Calculations on p-type carriers in CuAu-ordered CuAlS2 with HSE06+SOC yield a Seebeck coefficient S at T = 900 K and doping concentration 1e+18 cm⁻³ of 759 μV/K, a Seebeck coefficient S at T = 900 K and doping concentration 1e+19 cm⁻³ of 561 μV/K, a Seebeck coefficient S at T = 900 K and doping concentration 1e+20 cm⁻³ of 365 μV/K and a Seebeck coefficient S at T = 900 K and doping concentration 1e+21 cm⁻³ of 193 μV/K.
With r²SCAN+SOC, we obtain for p-type carriers in tetragonal Ag2CdSiSe4 [I-42m] (remark: The undoped crystal's own electrons and holes change the coefficient by 10 μV/K or more up to 10¹⁹ per cm³ at 900 K, and the second set's often at heavier doping and lower temperature too. Those values hang on the gap, and on giving electrons and holes the same relaxation time. r2SCAN usually makes a gap too narrow. HSE06 gives these bands a gap of 1.40 eV) a Seebeck coefficient S at T = 900 K and doping concentration 1e+18 cm⁻³ of 198 μV/K, a Seebeck coefficient S at T = 900 K and doping concentration 1e+19 cm⁻³ of 527 μV/K, a Seebeck coefficient S at T = 900 K and doping concentration 1e+20 cm⁻³ of 341 μV/K and a Seebeck coefficient S at T = 900 K and doping concentration 1e+21 cm⁻³ of 159 μV/K.
Calculations on cubic BaAuGa [P2_13] with r²SCAN yield a temperature coefficient of resistivity at room temperature of 0.34 % per K, a specific electrical resistance at 77 K of 13 μΩ-cm, a resistivity of a 8 nm nanowire along the most favorable of the three axes at room temperature of 120 μΩ-cm, a current-weighted MFP at room temperature of 10 nm, a Drude lifetime τD at room temperature of 22 fs and an electronic heat conductivity λe at room temperature by the Wiedemann–Franz–Lorenz law of 12 W/mK.
With r²SCAN+SOC, we obtain for p-type carriers in rhombohedral Ag2GeTeO6 [R3] (remark: The undoped crystal's own electrons and holes change the coefficient by 10 μV/K or more up to 10¹⁸ per cm³ at 600 K and up to 10¹⁹ at 900 K, and the second set's often at heavier doping and lower temperature too. Those values, of which some even have their sign reversed, hang on the gap, and on giving electrons and holes the same relaxation time. r2SCAN usually makes a gap too narrow. HSE06 gives these bands a gap of 1.97 eV) a Seebeck coefficient S at room temperature and doping concentration 1e+18 cm⁻³ of 747 μV/K, a Seebeck coefficient S at room temperature and doping concentration 1e+19 cm⁻³ of 549 μV/K, a Seebeck coefficient S at room temperature and doping concentration 1e+20 cm⁻³ of 351 μV/K and a Seebeck coefficient S at room temperature and doping concentration 1e+21 cm⁻³ of 160 μV/K.
With r²SCAN, we obtain for cubic Ca8N4Se [F-43m] (remark: signs depend on the cell's orientation) a nonlinear optical coefficient d14 of -38.3 pm/V.
Calculations on CB electrons in orthorhombic SrBi2Nb2O9 [Cmc2_1] with HSE06+SOC yield a Seebeck coefficient S at T = 900 K and doping concentration 1e+18 cm⁻³ of -670 μV/K, a Seebeck coefficient S at T = 900 K and doping concentration 1e+19 cm⁻³ of -472 μV/K, a Seebeck coefficient S at T = 900 K and doping concentration 1e+20 cm⁻³ of -275 μV/K and a Seebeck coefficient S at T = 900 K and doping concentration 1e+21 cm⁻³ of -98 μV/K.
With r²SCAN, we obtain for orthorhombic MnSiN2 [Pna2_1] an upper bound on the polarization switching barrier of 333 meV/atom, an upper limit of the intrinsic coercive field of 64.5 MV/cm and an excess energy of the non-polar reference phase over the polar crystal of 333 meV/atom.
With r²SCAN, we obtain for cubic ZrFeIrAl [F-43m] (remark: signs depend on the cell's orientation) a piezoelectric constant e14 of -0.47 C m⁻².